Computed values

Formula & Symmetry & Case & Functional & Calculated smallest direct gap [eV] \\
\hline
GeSb2S4 & R-3m, #166 & - & mBEEF & 0.746 \\
sulfur(IV) oxide & P212121, #19 & +3% shear, axes [001] and [010] & TPSSh & 4.253 \\